| compound | symmetry | method | ρph(300 K) along the best-conducting direction (r2SCAN) [micro-ohm cm] | r2SCAN electrical resistivity anisotropy ratio (max/min) | ρph(77 K) from Ziman's formula with r2SCAN [micro-ohm cm] | r2SCAN phonon-limited TCR at room temperature [% per K] | Drude mean free time of electrons at room temperature from the r2SCAN functional [fs] | intraband plasma energy at the r2SCAN level [eV] |
|---|---|---|---|---|---|---|---|---|
| Mg2Ti2CO3 | R-3m, No. 166 | r²SCAN | 22.72 | 784.13 | 1.89 | 0.45 | 9.2 | 3.96 |